Computed values

V3As2 (P4/m) by optB88-vdW+SOC => net magnetic moment μ 0.2 μB/atom
CdZrN2 (I41/amd), +1.5% uniaxial strain along [001] by MS2 => theoretical band gap 0.5 eV
ScInPo2 (P-3m1) by SCAN => density of electronic states g(E) within roughly 0.2 eV on either side of the Fermi level 0.152 states/eV per atom, Fermi-surface average of v_F 5.094 10⁵ m/s
TiNiSi-type TiPtGe by r2SCAN meta-GGA => mean atomic volume 16 Å3/atom
C20H24N4O10 (P-1), at 1.5 GPa by mTASK (remark: doubtful) => hole effective mass m_h* harmonically averaged over directions 4.416 m_0
HgZn5Se2Te4 (P3m1) by r2SCAN meta-GGA => CBM effective mass 0.09 m_0
Lu2CrAlO6 (P4/mmm) by HSE06+BSE (remark: not the ground state; doubtful) => binding energy E_bind of the lowest momentum-direct exciton 2.295 eV
SnSi2O6 (C222), biaxial ε_∥ = -2.4%, (001) plane by DFT (PBEsol) => mean atomic volume 16 Å3/atom